{"formula": "RbCuZrS3", "sg": "Cmcm", "xc": "r2SCAN meta-GGA", "atomisation energy per atom [eV atom⁻¹]": 4.68}
{"formula": "orthorhombic palladium diselenide", "xc": "r2SCAN meta-GGA", "atomisation energy per atom [eV atom⁻¹]": 3.38}
{"formula": "AgIO3", "sg": "Pca21", "xc": "r²SCAN+rVV10", "atomisation energy per atom [eV atom⁻¹]": 3.00}
{"formula": "MoAg₂I₄O₁₄", "sg": "C2/c, #15", "xc": "r2SCAN meta-GGA", "atomisation energy per atom [eV atom⁻¹]": 3.30}
{"formula": "defect chalcopyrite cadmium indium telluride", "sg": "I-4, #82", "xc": "r²SCAN+rVV10", "atomisation energy per atom [eV atom⁻¹]": 2.85}
{"formula": "ferberite (iron tungstate)", "xc": "r²SCAN+rVV10", "atomisation energy per atom [eV atom⁻¹]": 6.20}
{"formula": "Na₂Be₄B₄O₁₁", "sg": "P1, #1", "xc": "r²SCAN+rVV10", "atomisation energy per atom [eV atom⁻¹]": 6.27}
{"formula": "Rh₃Sc", "sg": "Pm-3m, #221", "case": "geometry: r2SCAN", "xc": "RPA", "atomisation energy per atom [eV atom⁻¹]": 5.82}
{"formula": "CdBi₂S₄", "sg": "C2/m, #12", "xc": "r2SCAN meta-GGA", "atomisation energy per atom [eV atom⁻¹]": 3.01}
{"formula": "Ru2TiSi", "sg": "Fm-3m", "case": "on the r2SCAN structure", "xc": "RPA", "atomisation energy per atom [eV atom⁻¹]": 6.44}
{"formula": "cobalt phosphorus trisulfide", "sg": "C2/m, #12", "xc": "r²SCAN+rVV10", "atomisation energy per atom [eV atom⁻¹]": 3.93}
{"formula": "Heusler SnTiNi₂", "case": "geometry: r2SCAN", "xc": "RPA", "atomisation energy per atom [eV atom⁻¹]": 4.57}
{"formula": "rock salt thorium mononitride", "sg": "Fm-3m, #225", "xc": "r2SCAN meta-GGA", "atomisation energy per atom [eV atom⁻¹]": 7.08, "experiment": "cohesive energy 1426 kJ/mol (heats of formation)"}
{"formula": "C40 TaSi2", "sg": "P6422", "xc": "r2SCAN meta-GGA", "atomisation energy per atom [eV atom⁻¹]": 6.22}
{"formula": "chromium(II) chloride", "sg": "Pnnm, #58", "xc": "r²SCAN+rVV10", "atomisation energy per atom [eV atom⁻¹]": 3.57, "experiment": "cohesive energy 3.58 eV per atom (heats of formation)"}
{"formula": "orthorhombic BaBr2", "sg": "Pnma", "xc": "r2SCAN meta-GGA", "atomisation energy per atom [eV atom⁻¹]": 4.11, "experiment": "cohesive energy 275.8 kcal/mol"}
{"formula": "Cu2O(SO4)", "sg": "C2/m", "xc": "r²SCAN+rVV10", "atomisation energy per atom [eV atom⁻¹]": 4.32}
{"formula": "Sc2Al", "sg": "P63/mmc", "xc": "r²SCAN+rVV10", "atomisation energy per atom [eV atom⁻¹]": 4.44}
{"formula": "lacunar spinel Nb₄GaS₈", "xc": "r2SCAN meta-GGA", "atomisation energy per atom [eV atom⁻¹]": 5.21}
{"formula": "L12 Pd₃Y", "sg": "Pm-3m, #221", "case": "geometry: r2SCAN", "xc": "RPA", "atomisation energy per atom [eV atom⁻¹]": 4.66}
{"formula": "PtS", "sg": "P42/mmc", "xc": "r²SCAN+rVV10", "atomisation energy per atom [eV atom⁻¹]": 5.12, "experiment": "cohesive energy 921 kJ/mol (heats of formation)"}
{"formula": "cesium carbonate", "sg": "P2₁/c, #14", "xc": "r2SCAN meta-GGA", "atomisation energy per atom [eV atom⁻¹]": 4.80}
{"formula": "HgIn2Te4", "sg": "I-42m", "xc": "r²SCAN+rVV10", "atomisation energy per atom [eV atom⁻¹]": 2.67}
{"formula": "Mn₂BiO₅", "sg": "Pbam, #55", "xc": "r2SCAN meta-GGA", "atomisation energy per atom [eV atom⁻¹]": 4.72}